First-principles data

PBEsol on r²SCAN geometries gives vanadium on the Al site in Ni2Al3 (P-3m1, trigonal) (lowest-energy inequivalent site) an atomic magnetic moment of vanadium of 0 μ_B.